{"formula": "H-covered Si(111) (one H on each first-layer Si) after incorporating 5.2 HF units per nm² of surface", "case": "recoil ejection of H from the surface, H atom 1.44 Å below the topmost atom, with 1 H-Si bond to the surface, 4.168 eV recoil along the outward surface normal, 1.15 nm² cell, 0 K, single trajectory", "xc": "r²SCAN molecular dynamics", "local magnetic moment in the atomic spheres of the H at 68.38 fs [μB]": 0.38}